formula	symmetry	method	formation energy [eV per atom]
fluoroperovskite caesium calcium fluoride	-	PBE	-3.5
Zr5FeAl4	Cm, no. 8	r2SCAN	-0.4
Rb2PbO2F2	Pbam	r2SCAN	-2.0
NaMo2O4	P-1, no. 2	r2SCAN+U	-1.9
platinum dibismuthide	I4/mmm, no. 139	PBE	-0.1
Ra2AcSbO6	I4/m, no. 87	PBEsol	-2.6
Ca2VO4	P4_2/ncm, no. 138	r2SCAN+U	-3.0
PbCu2F6	C2, no. 5	r2SCAN	-2.0
YbBi2	Cmcm, no. 63	r2SCAN	-0.6
CsLuSn	P4/nmm, no. 129	r2SCAN	-0.5
PdSe2Cl6	P-1, no. 2	r2SCAN+rVV10	-0.5
La2Pt2Sn	Cmmm	r2SCAN	-1.2
CsAu2TaSe4	P2, no. 3	r2SCAN	-0.7
LuAu3Te3	R-3c, no. 167	r2SCAN+rVV10	-0.4
Rb2CrSnCl6	P-1, no. 2	r2SCAN+rVV10	-1.8
RbFeF3	R-3m, no. 166	r2SCAN+rVV10	-2.7
Mo3Be	Cmcm, no. 63	r2SCAN	-0.1
HoPd4Au2Pb	I4/mmm	vdW-DF3-opt2	-0.5
CaCu2	Imma, no. 74	PBEsol	-0.1
LaCo3NiB4	P2, no. 3	PBE	-0.4
Y2CuCoO6	P21/c	r2SCAN+U	-2.5
SiBO3	R-3c, no. 167	PBE	-1.7
KNi2Se2	I4/mmm, no. 139	PBEsol	-0.5
CoMnO(PO4)	C2/c, no. 15	r2SCAN	-2.0